According to r²SCAN, Sc$_{3}$IrPd$_{2}$Sn$_{3}$ (space group P-62m) has a colour CIELAB (L*) of 78, a colour CIELAB (a*) of -4, a colour CIELAB (b*) of 10 and a colour CIELAB (C*) of 11. At the r²SCAN level, Sr$_{2}$NF (space group Fd-3m) shows a field gradient Vzz (Sr) of 5.33 ×10²¹ V/m², a field gradient's asymmetry (Sr) of 0.00, a quadrupole coupling size (Sr) of 39.3 MHz, a highest NQR line (Sr) of 6.56 MHz, a field gradient Vzz (N) of -0.85 ×10²¹ V/m² and a field gradient's asymmetry (N) of 0.00. According to r²SCAN, Y$_{4}$CoGa$_{3}$ (space group Pmm2) has a resistivity times mean free path along worst axis of 64.0 ×10⁻¹⁶ Ω m² and a spin polarisation of current of 2 %. According to r²SCAN, CaHfRh$_{2}$ (space group P4/mmm) has a quadrupole coupling size (Hf) of 166 MHz, a highest NQR line (Hf) of 35.6 MHz, a field gradient Vzz (Rh) of 0.58 ×10²¹ V/m² and a field gradient's asymmetry (Rh) of 0.00. According to HSE06, Rb2CrBr6 (space group Fm-3m) has a computed band gap of 0.0 eV. At the r²SCAN level, YMg$_{3}$Cu$_{8}$ (space group R3m) shows a computed band gap of 0.0 eV. According to r2SCAN+rVV10, C$_{8}$H$_{12}$N$_{2}$NiO$_{4}$S$_{2}$ (space group P2$_{1}$) has an electron mass (along b) of 37 m_e. According to r²SCAN, Mg$_{2}$Ag$_{2}$Au$_{3}$ (space group C2/m) has a plasma frequency of 6.81 eV, a rms Fermi velocity of 11.4 ×10⁵ m/s, a resistivity times mean free path of 12.6 ×10⁻¹⁶ Ω m², a lowest plasma frequency of 6.11 eV, a highest plasma frequency of 7.63 eV and a resistivity times mean free path along best axis of 10.3 ×10⁻¹⁶ Ω m². According to r²SCAN, Mg$_{4}$Pd$_{2}$Zn$_{3}$ (space group P-3m1) has an interband ε2 (0.5 eV) of 80, an interband ε2 (0.75 eV) of 31, an interband ε2 (1 eV) of 16, an interband ε2 (1.25 eV) of 12, an interband ε2 (1.5 eV) of 9.1 and an interband ε2 (2 eV) of 24. At the r²SCAN level, NiPt$_{2}$Au (space group R-3m) shows a unscreened plasma energy of free electrons of 6.99 eV, a least unscreened plasma energy over polarisations of 5.36 eV, a lowest plasmon of 23.03 eV, a plasmonic quality −ε1/ε2 at 633 nm of 0.71, a sunlight absorbed by an opaque piece of 28 % and a daylight through a 10 nm film of 23 %. At the r²SCAN level, AlOF (space group Pnma) shows a distance to the next valence band of 0.00 eV. According to r²SCAN, Fe6IrGe (space group R-3m) has a plasma frequency of 4.98 eV, a rms Fermi velocity of 4.33 ×10⁵ m/s, a resistivity times mean free path of 11.2 ×10⁻¹⁶ Ω m², a lowest plasma frequency of 4.65 eV, a highest plasma frequency of 5.14 eV and a resistivity times mean free path along best axis of 10.3 ×10⁻¹⁶ Ω m².